First-principles data

| Compound | Space group | System | Functional | Conduction band minimum below the vacuum level [eV] |
|---|---|---|---|---|
| LaYSb2 | R-3m | (11-20) surface, 4.5 Å film | DFT (PBEsol) | 3.37 |
| In2GaPAs2 | P3m1 | (11-20) surface, 8.4 Å film | HSE06 hybrid DFT | 3.78 |